With optB88-vdW//rev-vdW-DF2, we obtain for the dissociation of adsorbed BH into adsorbed B and H on Mo(110) with 8.0 preadsorbed O atoms per nm² (A = 1.12 nm²) (remark: the same calculation in rev-vdW-DF2 missed its lab check on clean surfaces' barriers; the barrier may be too high, as the path starts above the reactants' lowest state) an activation barrier from the adsorbed reactant of 0.65 eV, a reverse activation barrier from the separately adsorbed products of 0.45 eV and an energy of the transition state less that on the clean surface, both relative to the gas of 0.64 eV.
Calculations on Ti(CH₃)Cl₂(a) → TiCl₂(a) + CH₃(a) on the Si-terminated (111) surface of TiSi₂ with the C54 structure with rev-vdW-DF2 (remark: this method missed its lab check; a pose that displaces a surface atom is lower) yield an activation barrier from the adsorbed reactant of 0.06 eV.
Calculations on the reaction H2* → 2 H* on Ru(0001) precovered with 0.6 cymene per nm² (1.59 nm² cell, cymene: p-cymene) with r²SCAN+rVV10//rev-vdW-DF2 (remark: the same calculation in rev-vdW-DF2 missed its lab check on clean surfaces' barriers; the top lies below the separated reactants or products) yield an activation barrier from the adsorbed reactant of -0.01 eV, a reverse activation barrier from the separately adsorbed products of 0.66 eV and an energy of the transition state relative to the gas-phase reactant of -0.65 eV.
With RPBE//rev-vdW-DF2, we obtain for the formation of Mo(OH)* and Cl* from Mo(OH)Cl* on the Mo/N-terminated β-Mo₂N(001) slab an activation barrier from the adsorbed reactant of 0.61 eV.
Calculations on CH₃C* dissociation to CH₂C* + H* over the Ru/Si-terminated CsCl-type RuSi(110) slab with r²SCAN+rVV10//rev-vdW-DF2 (remark: the same calculation in rev-vdW-DF2 missed its lab check) yield an activation barrier from the adsorbed reactant of 0.41 eV.
Calculations on dissociation of adsorbed CH₃CHC into adsorbed CH₂CHC and an adsorbed H atom on Ni-terminated δ-Ni₂Si(100) (axes b < a < c) with optB88-vdW//rev-vdW-DF2 (remark: the same calculation in rev-vdW-DF2 missed its lab check) yield an activation barrier from the adsorbed reactant of 1.03 eV.
With RPBE//rev-vdW-DF2, we obtain for the decomposition of chemisorbed or physisorbed TiI₃ to surface-bound TiI₂ and I on N/Ti-terminated TiN(100) (remark: the saddle has no imaginary mode on a rigid slab) an activation barrier from the adsorbed reactant of 0.54 eV.
Calculations on the dissociation step CH₂C(CH₂)N(ad) → CH₂CN(ad) + CH₂(ad) on Ni/Si-terminated NiSi(111) precovered with 13.0 × 10¹⁴ Si atoms/cm² (A = 1.16 nm²) with optB88-vdW//rev-vdW-DF2 (remark: the same calculation in rev-vdW-DF2 missed its lab check on clean surfaces' barriers; the surface itself rearranges) yield an activation barrier from the adsorbed reactant of 2.44 eV, a reverse activation barrier from the separately adsorbed products of 2.33 eV and an energy of the transition state less that on the clean surface, both relative to the gas of 0.67 eV.
Calculations on Me-amd loss from adsorbed Al(Me-amd)(CH₃), giving Al(CH₃)* + Me-amd*, on Al/Rh-terminated RhAl(110) (Me-amd: N,N'-dimethylacetamidinate) with r²SCAN+rVV10//rev-vdW-DF2 (remark: the same calculation in rev-vdW-DF2 missed its lab check) yield an activation barrier from the adsorbed reactant of 0.29 eV.
Calculations on *Al(CH₃O)I₂ → *AlI₂ + *CH₃O on the Al-terminated (110) facet of Al₃Ta with optB88-vdW//rev-vdW-DF2 (remark: the same calculation in rev-vdW-DF2 missed its lab check; a stray imaginary mode, so a lower structure may lie near) yield an activation barrier from the adsorbed reactant of 0.93 eV and an energy of the transition state relative to the gas-phase reactant of -2.15 eV.
Calculations on the reaction cyclo[CH(SiCl)CHCHCHCH]* → (Cp)* + SiCl* on Si-terminated tetragonal MoSi2(112) with rev-vdW-DF2 (remark: this method missed its lab check; the surface itself rearranges) yield an activation barrier from the adsorbed reactant of 0.84 eV.
Calculations on splitting of chemisorbed CH₃C into adsorbed CH₂C and a hydrogen adatom on Si-terminated NbSi₂(10-12) with RPBE//rev-vdW-DF2 (remark: the barrier may be too low, as DFT didn't follow the whole path) yield an activation barrier from the adsorbed reactant of 1.00 eV.
With rev-vdW-DF2, we obtain for NiSi₂(111), Si-terminated: cyclo[CCHCHCHCH]* → CHCHCHCCH* (remark: this method missed its lab check) an activation barrier from the adsorbed reactant of 1.97 eV.
With RPBE//rev-vdW-DF2, we obtain for the reaction Al(iPr-amd)I* → AlI* + iPr-amd* on Al-terminated θ-CuAl2(001) (iPr-amd: N,N'-diisopropylacetamidinate) an activation barrier from the adsorbed reactant of 0.28 eV.
With optB88-vdW//rev-vdW-DF2, we obtain for the reaction CO2* → CO* + O* on Ir(111) precovered with 3.9 CH per nm² (1.03 nm² cell) (remark: the same calculation in rev-vdW-DF2 missed its lab check on clean surfaces' barriers) an activation barrier from the adsorbed reactant of 0.83 eV, a reverse activation barrier from the separately adsorbed products of 1.10 eV, an energy of the transition state relative to the gas-phase reactant of 0.54 eV and an energy of the transition state less that on the clean surface, both relative to the gas of 0.22 eV.
With RPBE//rev-vdW-DF2, we obtain for cleavage of chlorine from surface-bound SiBr₃Cl, with SiBr₃ and Cl both staying adsorbed, on tetragonal WSi₂(112) terminated by silicon (remark: the reactant is unbound in this method, so this means little) an activation barrier from the adsorbed reactant of 0.72 eV.